Calculated properties

GGA-PBEsol run on (010)-oriented ordered Hf0.5Zr0.5O2 surface (Cmmm, orthorhombic), 6.9 Å thick film finished: electron affinity = 3.76 eV
PBE+D3 run on ordered Sb2S1.5Te1.5, 2D sheet finished: electron affinity = 4.68 eV
GGA-PBEsol run on (11-20)-oriented InBP2 surface (R3m, rhombohedral), 5.4 Å thick film finished: electron affinity = 4.11 eV
r²SCAN run on (110)-oriented zincblende CdS surface, 18.7 Å thick film finished: electron affinity = 4.52 eV; vs experiment: CdS (P63mc): electron affinity = 4.5 eV (n-type)
GGA-PBE run on (101)-oriented PtS surface (P4_2/mmc, tetragonal), 12.1 Å thick film finished: electron affinity = 4.86 eV
GGA-PBEsol run on Y2Sc3N5 (I4/mmm), (110) surface, 7.0 Å film finished: electron affinity = 3.14 eV
GGA-PBEsol run on (100)-oriented ordered Ge0.5Si0.5O2 surface (Pmn2_1, orthorhombic), 5.6 Å thick film finished: electron affinity = 5.28 eV
rev-vdW-DF2 run on WSTe (P-3m1, trigonal), 2D sheet, 2-layer-thick film finished: electron affinity = 4.87 eV